Simulation summary

With DFT (PBEsol), we obtain for Rb2LiBiCl6 [Fm-3m] a volume of 28 Å³/atom.
With DFT (LDA), we obtain for InGa2 [R-3m] a volume of 22 Å³/atom.